DFT results

Calculations on diffusion of the pair of substitutional S and a vacancy on Co sites along the Σ11 (113)[1-10] symmetric tilt grain boundary in fluorite CoSi2 with DFT (r2SCAN) (remark: not checked against measurements; a lower path may exist) yield an activation energy for migration along [1-10] of 4.29 eV.
With r2SCAN molecular dynamics, we obtain for one impact of a neutral 35 eV Ar atom on bare TiN(100) (incident along the normal, aimed at a point 0.1 Å from the highest Ti atom, on a line that passes 0.10 Å from Ti 0.2 Å below the top and 0.10 Å from N 2.2 Å below the top, slab at 0 K, depths below the host's highest atom, negative above it) (remark: one trajectory, not a mean) a projectile kinetic energy at 1 fs of 35.03 eV, a projectile kinetic energy at 6 fs of 35.01 eV, a projectile kinetic energy at 11 fs of 34.98 eV, a projectile kinetic energy at 16 fs of 34.26 eV, a projectile kinetic energy at 21.2 fs of 25.78 eV and a projectile kinetic energy at 25.1 fs of 7.48 eV.
With optB86b-vdW, we obtain for bilayer GaS (parallel, AbbA BccB → AbbA CaaC sliding) (8 GPa out-of-plane compression, bottom-to-top site notation, anions capitalized) (remark: not checked against measurements; this method probably binds layers somewhat too strongly) a potential energy barrier for sliding one layer over the other of 73.21 meV per unit cell and an area-normalized sliding barrier of 6.552 meV Å⁻².
With PBE0-D3(BJ)//ωB97X-D3(BJ), we obtain for the homogeneous gas-phase protolytic reaction between In(CH3O)2(CH3) and CH3OH producing In(CH3O)3 and CH4 an enthalpy of reaction at 298 K of -18.3 kJ mol⁻¹.